Calculated properties

- (In, Nb) co-doped monoclinic HfO2 (P21/c) with 12.5% In and 12.5% Nb on the cation sites, stress-free, one quasi-random Hf24In4Nb4O64 cell: DFT (LDA) ε_r^S (static, mean) 19.1, lowest principal static κ at fixed strain 15.3, intermediate principal component of the static permittivity tensor (clamped) 20.3, largest principal static relative permittivity ε^S 21.7
- monoclinic (P21/c) ZrO2 with Gd on 12.5% of the cation sites and compensating vacancies on 3.12% of the O sites, clamped to the polar phase's (001) plane at -2% biaxial strain, in its own lowest orientation, one quasi-random Zr28Gd4O62 cell: DFT (LDA) (remark: not checked against measurements) ε_r^S (static, mean) 18.5, static permittivity normal to the film at fixed strain, with its long axis along the film's normal and its twofold axis in the film's plane 16.3, mean electronic dielectric constant 5.17, lowest principal static κ at fixed strain 16.2, intermediate principal component of the static permittivity tensor (clamped) 19.0, largest principal static relative permittivity ε^S 20.2
- coherent rutile TiO2/HfO2 multilayer with periodic (110) stacking, 3 and 1 cation planes in turn, stress-free, space group Pm, the ideal rutile cell's axes a ≤ b, single domain at 0 K and fixed strain: DFT (LDA) (remark: the same calculation in r2SCAN+rVV10 missed its lab check; the rutile cell can't hold a distortion that may lower it; the cell is polar, so this may be a frozen ferroelectric's response; its symmetry isn't settled; undoped rutile TiO2 comes out much too soft) mean static relative permittivity 146, out-of-plane ε_s 98.6, static dielectric tensor component ε_aa 71.9, b-axis static k value 71.9, ε_c(0) 295
- monoclinic (P21/c) HfO2 with Al on 12.5% of the cation sites and compensating vacancies on 3.12% of the O sites, with the dopants clustered on neighbouring sites, stress-free, Hf28Al4O62 cell: r2SCAN+rVV10 ε_r^S (static, mean) 16.7, lowest principal static κ at fixed strain 14.5, intermediate principal component of the static permittivity tensor (clamped) 16.5, largest principal static relative permittivity ε^S 19.1
- perovskite SrTiO3 with 1 Ga for Ti and 1 F for O in 4 formula units, lowest arrangement found, stress-free, space group Pm, pseudocubic axes a ≤ b ≤ c, single domain at 0 K and fixed strain: DFT-PBEsol (remark: the same calculation in r2SCAN+rVV10 missed its lab check; the cell is polar, so this may be a frozen ferroelectric's response; omits the quantum motion that keeps real SrTiO3 non-polar) mean static relative permittivity 76.2, static dielectric tensor component ε_aa 84.3, b-axis static k value 78.8, ε_c(0) 65.3
- polar orthorhombic (Pca21) ZrO2 with Sc on 18.8% of the cation sites and compensating vacancies on 4.69% of the O sites, stress-free, one quasi-random Zr26Sc6O61 cell: hybrid DFT (HSE06) (remark: the polar phase is strongly distorted; a more distorted form of the stress-free polar phase is lower) ε_r^S (static, mean) 27.7, ε_11^S (static, a = long axis) 21.6, static relative permittivity ε_r along the b axis at constant strain 26.6, static dielectric constant parallel to the polarization axis c at constant strain 34.8
- P42/nmc tetragonal Hf0.5Zr0.5O2, Zn on 3.12% of cation sites, compensating O vacancies on 1.56% of O sites, clamped to the polar phase's (001) plane at -2% biaxial strain, in its own lowest orientation, one quasi-random Zr16Hf15ZnO63 cell: DFT (LDA) (remark: the same calculation in r2SCAN+rVV10 missed its lab check; functionals disagree widely) ε_r^S (static, mean) 41.7, out-of-plane static permittivity at constant strain, with the four-fold axis perpendicular to the film 19.9, lowest principal static κ at fixed strain 19.9, intermediate principal component of the static permittivity tensor (clamped) 47.3, largest principal static relative permittivity ε^S 57.9
- substoichiometric polar Pca2_1 ZrO2 with uncompensated oxygen vacancies occupying 1.56% of the O sublattice, (111) film at 0% biaxial strain, Zr32O63 cell: DFT-PBEsol (remark: not checked against measurements) ε_r^S (static, mean) 26.3, ε_zz^S (static, z along the film normal) 26.5, mean electronic dielectric constant 5.79, ε_11^S (static, a = long axis) 22.8, static relative permittivity ε_r along the b axis at constant strain 28.7, static dielectric constant parallel to the polarization axis c at constant strain 27.4
- Er-doped m-HfO2 (P21/c), 6.25 cat% Er, with 1.56% compensating O vacancies, clamped to the polar phase's (001) plane at +2% biaxial strain, in its own lowest orientation, one quasi-random Hf30Er2O63 cell: DFT-PBEsol (remark: not checked against measurements) ε_r^S (static, mean) 17.9, static out-of-plane κ at fixed strain, long and twofold axes in the film plane 20.2, mean electronic dielectric constant 4.86, lowest principal static κ at fixed strain 15.4, intermediate principal component of the static permittivity tensor (clamped) 18.0, largest principal static relative permittivity ε^S 20.2
- ZrO2 in the monoclinic P21/c phase with cation-site fractions of 6.25% Gd and 6.25% Ga and a compensating O-site vacancy fraction of 3.12%, stress-free, one quasi-random Zr28Gd2Ga2O62 cell: hybrid DFT (HSE06) ε_r^S (static, mean) 19.3, lowest principal static κ at fixed strain 16.8, intermediate principal component of the static permittivity tensor (clamped) 20.0, largest principal static relative permittivity ε^S 21.2
- P42/nmc tetragonal Hf0.5Zr0.5O2, Be on 3.12% of cation sites, compensating O vacancies on 1.56% of O sites, clamped to the polar phase's (111) plane at +2% biaxial strain, in its own lowest orientation, one quasi-random Zr16Hf15BeO63 cell: DFT-PBEsol (remark: the same calculation in r2SCAN+rVV10 missed its lab check; the tetragonal cell is distorted, and is tetragonal only on average) ε_r^S (static, mean) 29.8, strain-clamped static relative permittivity normal to the film, c axis at about 55° to the normal 26.2, lowest principal static κ at fixed strain 22.7, intermediate principal component of the static permittivity tensor (clamped) 29.7, largest principal static relative permittivity ε^S 36.9
- tetragonal (P42/nmc) ZrO2 with Sr on 3.12% of the cation sites and compensating vacancies on 1.56% of the O sites, clamped to the polar phase's (111) plane at -2% biaxial strain, in its own lowest orientation, one quasi-random Zr31SrO63 cell: DFT (LDA) (remark: the same calculation in r2SCAN+rVV10 missed its lab check) ε_r^S (static, mean) 42.8, strain-clamped static relative permittivity normal to the film, c axis at about 55° to the normal 56.1, lowest principal static κ at fixed strain 22.6, intermediate principal component of the static permittivity tensor (clamped) 37.8, largest principal static relative permittivity ε^S 67.9